Simulation summary

Calculations on ordered PbZr₀.₅Ti₀.₅O₃ [Fm3̄m] with DFT-PBEsol yield a volume of 13.1 Å³/atom.
With DFT-PBE, we obtain for CoNiSi₄ [P4/mmm] (+0.75% uniaxial strain along [100]) a volume of 13.0 Å³/atom.